DD-r²SCANH with spin-orbit coupling gives rhombohedral ZnBe3Te4 (R3m) a computed band gap E_g of 2.47 eV.
DD-RSH-CAM with spin-orbit coupling predicts that monoclinic SrBiO3 (P21/c) has a computed band gap E_g of 1.39 eV.